Simulation summary

- gallium monoarsenide in F-43m, compressive loading in the [100] direction, uniaxial stress state: r²SCAN min. Ga-As distance at max. stress (neighbors defined at zero strain) 2.45 Å, largest separation of initially neighbouring gallium and arsenic atoms at the highest stress reached 2.45 Å